Computed values

According to harmonic transition-state theory on rev-vdW-DF2, HCOOH(a) → CHOH(a) + O(a) on the Rh(111) surface with a preadsorbed chlorine density of 6.0 atoms/nm² (surface cell area 1.01 nm²) (remark: this method missed its lab check on clean surfaces' barriers) has a base-10 logarithm of the forward reaction rate constant in s⁻¹ at 200 °C of -4.3, a base-10 logarithm of the forward reaction rate constant in s⁻¹ at 300 °C of -1.4, a base-10 logarithm of the forward reaction rate constant in s⁻¹ at 400 °C of 0.5, a log10(k_rev/s⁻¹) at 300 °C, per site at unit coverages of 5.9 and a log₁₀ of the reaction probability per gas-surface collision at 300 °C, without blocking by the layer of -12.6. According to harmonic transition-state theory on optB88-vdW//rev-vdW-DF2, Al(CH₃)₃Cl* + MoO₂Cl* → Al(CH₃)₂Cl* + MoO₂(CH₃)Cl* on Mo(111) (remark: the same calculation in rev-vdW-DF2 missed its lab check on barriers; close to its periodic image, so may depend on the cell's size; the barrier may be far too high, as the path may not begin at the reactant's lowest pose; only an estimate, as no saddle converged; further bonds break past the saddle) has a log₁₀(k_1/s⁻¹), forward step, per site with θ = 1 for each adsorbed reactant, T = 200 °C of 4.3, a log₁₀(k_1/s⁻¹), forward step, per site with θ = 1 for each adsorbed reactant, T = 300 °C of 5.8, a log₁₀(k_1/s⁻¹), forward step, per site with θ = 1 for each adsorbed reactant, T = 400 °C of 6.9 and a log10(k_rev/s⁻¹) at 300 °C, per site at unit coverages of -2.5. According to harmonic transition-state theory on RPBE//rev-vdW-DF2, CCH₂CH₂CCCHCHC* dissociation into CCH₂CH₂C* and CCHCHC* on O-precovered Ir(111) (5.8 O/nm²) (surface cell area 1.03 nm²) (remark: the layer rearranges into a higher form than its reference, and a lower one may exist; the barrier may be too high, as the path starts above the reactants' lowest state) has a base-10 logarithm of the forward reaction rate constant in s⁻¹ at 200 °C of -2.0, a base-10 logarithm of the forward reaction rate constant in s⁻¹ at 300 °C of 0.7 and a base-10 logarithm of the forward reaction rate constant in s⁻¹ at 400 °C of 2.7. At the harmonic transition-state theory on optB88-vdW//rev-vdW-DF2 level, the reaction cyclo[CH(CH2CH3)CH2CH2CH2CH2CH2]* → cyclo[C(CH2CH3)CH2CH2CH2CH2CH2]* + H* on Ru(0001) (remark: the same calculation in rev-vdW-DF2 missed its lab check on barriers) shows a base-10 logarithm of the forward reaction rate constant in s⁻¹ at 200 °C of 2.9, a base-10 logarithm of the forward reaction rate constant in s⁻¹ at 300 °C of 4.7, a base-10 logarithm of the forward reaction rate constant in s⁻¹ at 400 °C of 6.0, a log10(k_rev/s⁻¹) at 300 °C, per site at unit coverages of 6.4 and a log10 of the reaction probability per incident gas molecule at 300 °C of -2.8. According to harmonic transition-state theory on optB88-vdW//rev-vdW-DF2, splitting of chemisorbed AlH₃Cl into adsorbed AlH₂Cl and a hydrogen adatom on Al-terminated θ-CuAl₂(001) (remark: the same calculation in rev-vdW-DF2 missed its lab check on barriers) has a base-10 logarithm of the forward reaction rate constant in s⁻¹ at 200 °C of 8.8, a base-10 logarithm of the forward reaction rate constant in s⁻¹ at 300 °C of 9.8, a base-10 logarithm of the forward reaction rate constant in s⁻¹ at 400 °C of 10.4 and a log10(k_rev/s⁻¹) at 300 °C, per site at unit coverages of 10.8. According to harmonic transition-state theory on RPBE//rev-vdW-DF2, the decomposition of chemisorbed or physisorbed NCH₂CHN to surface-bound NCHCHN and H on Al/Ni-terminated NiAl(110) has a base-10 logarithm of the forward reaction rate constant in s⁻¹ at 200 °C of 3.7, a base-10 logarithm of the forward reaction rate constant in s⁻¹ at 300 °C of 5.4, a base-10 logarithm of the forward reaction rate constant in s⁻¹ at 400 °C of 6.5 and a log10(k_rev/s⁻¹) at 300 °C, per site at unit coverages of 2.8. At the harmonic transition-state theory on r2SCAN+rVV10//rev-vdW-DF2 level, the reaction Ti(N(CH3)2)Cl* → Ti(N(CH3)2)* + Cl* on Si-terminated C49-TiSi2(021) (axes a < c < b) (remark: the same calculation in rev-vdW-DF2 missed its lab check on barriers) shows a base-10 logarithm of the forward reaction rate constant in s⁻¹ at 200 °C of 5.6, a base-10 logarithm of the forward reaction rate constant in s⁻¹ at 300 °C of 7.0, a base-10 logarithm of the forward reaction rate constant in s⁻¹ at 400 °C of 8.0 and a log10(k_rev/s⁻¹) at 300 °C, per site at unit coverages of 7.9.